Calculated properties

Q: What does r²SCAN give for SrYIn4O8 (space group R3m)?
A: The oxygen 2p occupation number per atom is 5.0 and the O 2p-band center vs. EF (occupied states) is -4.73 eV.

Task: estimate the r²SCAN result for tetragonal Ba3Sr9Al4O16F4 (space group No. 89).
Answer: fluorine 2p occupation number per atom 5.8 and fluorine 2p band centre (filled states only, valence band top at zero) -4.61 eV

Q: What does r²SCAN+U give for monoclinic MnCrTeO6 (space group No. 15)?
A: The tellurium 5p occupation number per atom is 1.2, the tellurium 5p band centre (filled states only, valence band top at zero) is -6.48 eV, the oxygen 2p occupation number per atom is 5.0 and the oxygen 2p band centre (filled states only, valence band top at zero) is -3.66 eV.

Q: What does r²SCAN give for V2Rh3Ir3 (space group Pm)?
A: The vanadium 3d occupation number per atom is 3.8, the V 3d-band center vs. EF (occupied states) is -2.37 eV, the rhodium 4d occupation number per atom is 8.2, the Rh 4d-band center vs. EF (occupied states) is -3.38 eV, the iridium 5d occupation number per atom is 7.8 and the Ir 5d-band center vs. EF (occupied states) is -3.70 eV.

Q: What does r²SCAN give for HoPt2Si2 (space group P4/nmm)?
A: The holmium 5d occupation number per atom is 2.2, the Ho 5d-band center vs. EF (occupied states) is -3.06 eV, the platinum 5d occupation number per atom is 8.9, the Pt 5d-band center vs. EF (occupied states) is -4.68 eV, the silicon 3p occupation number per atom is 2.9 and the Si 3p-band center vs. EF (occupied states) is -4.46 eV.

Task: estimate the r²SCAN+rVV10 result for rhombohedral LaInTe2 (space group No. 160).
Answer: lanthanum 5d occupation number per atom 1.8, lanthanum 4f occupation number per atom 0.2, lanthanum 4f band centre (filled states only, valence band top at zero) -1.79 eV, indium 5s occupation number per atom 1.9, indium 5s band centre (filled states only, valence band top at zero) -3.76 eV and indium 5p occupation number per atom 1.1

Q: What does r²SCAN+U give for CaSnVF6 (space group P-31c)?
A: The tin 5s occupation number per atom is 1.9, the tin 5s band centre (filled states only, valence band top at zero) is -5.40 eV, the tin 5p occupation number per atom is 0.7, the tin 5p band centre (filled states only, valence band top at zero) is -6.93 eV, the vanadium 3d occupation number per atom is 3.4 and the vanadium 3d band centre (filled states only, valence band top at zero) is -0.76 eV.

Q: What does r²SCAN give for monoclinic Cu5Au6In (space group No. 10)?
A: The indium 5p occupation number per atom is 2.7 and the In 5p-band center vs. EF (occupied states) is -4.28 eV.